Q: What does r2SCAN+rVV10 give for the band of the Si-O stretch of OH bonded to Hf and Si (one mode per cell) at the reacting site after the step O-HfCl3* + H → O-HfCl2* + HCl (earlier: HfCl4 binds at O-H and loses Cl as HCl) on SiO2(101) (α-cristobalite, 4.9 single silanols/nm²) (computational cell 1.6 nm² in area) (remark: such values missed their lab check in r2SCAN+rVV10; the product may have lower forms; less sure, as it couples to atoms that were held)?
A: The wave number (harmonic) is 816 cm-1 and the harmonic wavenumber with deuterium substituted for hydrogen is 799 cm-1.